SG4 predicts that a neutral vacant Rh site in Ge2LaRhZn in I-4m2 (relative to the pure elements, supercell of 25 atoms) (remark: doubtful: it includes the strain energy of another functional's geometry) has an energy of formation of 1.45 eV.
SevenNet-0 (machine-learned potential) predicts that a neutral In-on-Ga antisite defect (site 1 of 3) in AsGa3In2P4 in Cm (relative to the pure elements, supercell of 30 atoms) has an energy of formation of 0.36 eV.
r2SCAN+SOC predicts that a neutral V-on-Mo antisite (site 2 of 3) in V3Mo5N8 in P-3m1 (32-atom cell, from the pure elements) has an energy of formation of -1.38 eV.
PBEsol gives a neutral Co-on-Al antisite defect (next to 6 Al, 6 Co and 2 Ir) in Al5Co4Ir in Cmmm (relative to the pure elements, supercell of 40 atoms) an energy of formation of 2.04 eV.
vdW-DF2 gives a neutral Sb vacancy in In7As5Sb2 in Immm (28-atom cell, from the pure elements) (remark: doubtful: it includes the strain energy of another functional's geometry) an energy of formation of -0.65 eV.
MS1 gives a neutral S interstitial in BaSi2 in P6/mmm (36-atom cell, Ba-rich) (remark: doubtful: it includes the strain energy of another functional's geometry) an energy of formation of 0.58 eV.
r²SCAN gives a neutral vacant Sr site in Cu3Ga4IrSr2 in P-4m2 (relative to the pure elements, supercell of 30 atoms) an energy of formation of 3.44 eV.
MACE-MPA-0 (machine-learned potential) predicts that a neutral Mg-on-Hf antisite defect in Al2HfMg in P4/mmm (relative to the pure elements, supercell of 32 atoms) has an energy of formation of 1.39 eV.